Computed values

Crystal, Space group, System, Theory, Remark, Result
tetragonal Rh2CoPb, "I4/mmm, #139", -, GGA-PBEsol, -, net moment 0.55 μB per atom
Cs3K3H4F2, C2, -, GGA-PBEsol, -, volume 25.0 Å³ per atom
tetragonal CrCu4, "I4/m, #87", -, PBEsol+DMFT, -, largest lasting moment of a d shell in the paramagnet 3.958 μB; largest instantaneous moment of a d shell 4.098 μB
trigonal TiW2MoCo8, "P3m1, #156", -, v2-sregTM, -, net moment 0.84 μB per atom
monoclinic Co2NiAg, "P21/m, #11", -, PET-OMat-S (machine-learned potential), -, bulk modulus 151 GPa
tetragonal MnNiSn4, "P4/mmm, #123", -, GGA-PBEsol, not the ground state, volume 20.3 Å³ per atom
trigonal TiMoTaO6, "P-31c, #163", +1.5% uniaxial strain along [11-20], GGA-PBEsol, -, calculated band gap 0.00 eV
tetragonal CrNi7, "P4/mmm, #123", -, GGA-PBEsol, doubtful, largest spin moment on one atom 0.678 μB
Ag2Bi2ZrO4Se2, I4/mmm, -1.5% biaxial strain in the (001) plane, r²SCAN, -, volume 16.3 Å³ per atom
monoclinic Rb2PbCl4, "C2/m, #12", -, BEEF-vdW, -, calculated band gap 3.48 eV
monoclinic La4PdO7, "C2/m, #12", -0.5% uniaxial strain along [001], PET-OMAD-S (machine-learned potential), -, "energy relative to the unstrained cell 0.177 meV/atom; uniaxial stress, positive in tension -0.757 GPa"
orthorhombic YNiCu, "Pmma, #51", +2% biaxial strain in the (100) plane, SevenNet-0 (machine-learned potential), doubtful: it relaxed to a cell whose proportions differ from the given one's by over 8%, "energy relative to the unstrained cell 1.773 meV/atom; mean in-plane stress, positive in tension 0.769 GPa"